Compound	Symmetry	Functional	Remark	Energy of mixing from HPbSeBr and HPbSeCl in the C2/m structure [meV/atom]
H$_{2}$Pb$_{2}$Se$_{2}$BrCl	Cm, No. 8	rVV10	doubtful: the cell and its end members may not have kept one structure	0.006